Computed values

Task: estimate the GLLB-SC result for corundum-type In₂S₃ ([0001] axis strained uniaxially by +0.75%).
Answer: calculated smallest direct gap 1.757 eV
As measured, unstrained In2S3 (β, I41/amd) has a smallest direct gap of 2.03 eV (300 K, optical).

Q: What does DFT (LDA) give for Au5In in P2/m?
A: The energy of formation is -0.1 eV per atom.

Task: estimate the DFT-r2SCAN result for hexagonal CoMn₅ in P6̄2m.
Answer: lattice constant a 4.264 Å, lattice constant c 3.921 Å, density 8.972 g/cm³, mean distance to the nearest neighbour 2.420 Å, shortest distance from Co to its first shell of neighbours 2.418 Å and longest distance from Co to its first shell of neighbours 2.462 Å

Q: What does HSEsol give for cubic N in Pa3̄?
A: The median energy of the optical transitions is 13.94 eV.